First-principles data

- α-cristobalite SiO$_{2}$(101) with a single-silanol density of 4.9 nm⁻², band of the bend of CH bonded to two C and Ru (mixed with the C-C stretch of CH bonded to two C and Ru; the 4th highest in wavenumber of 5 such; 2 modes per cell) at the reacting site after the step O-H* + RuCp2 → O-Ru(C5H5)* + CpH, 1.6 nm² surface cell: r2SCAN+rVV10 (remark: the product may have lower forms) participation of the named motion in the band 52 %